We ran r²SCAN on cryolite-type Na3ScCl6 and found that its isochoric specific heat at 298 K is 0.723 J/(g K). We ran r²SCAN on Sm2ZrS5 in Pnma and found that its isochoric specific heat at 298 K is 0.330 J/(g K).